Calculated properties

formula; system; theory; remark; result
a Si vacancy near the interface of pseudomorphic Si0.75Ge0.25 on Si(001); 3.4 Å into the Si from interface 1; HISS; "one site in one model; the same calculation in HSE06 missed its lab check"; trap energy E_T − E_V for the -1/-2 transition, with respect to the Si0.75Ge0.25 valence band 0.93 eV
germanium vacancy close to the interface between SiO2 and Si0.75Ge0.25(001) strained to the Si lattice constant; 6.1 angstroms inside the Si0.75Ge0.25 from interface 2, at a site with 1 Ge and 3 Si bonds; r²SCAN; "one site in one model; one charge is only metastable; a nearby site is lower; a lower state of another sort isn't counted; the same calculation in HSE06 missed its lab check"; trap energy E_T − E_V for the +1/0 transition, with respect to the Si0.75Ge0.25 valence band -0.16 eV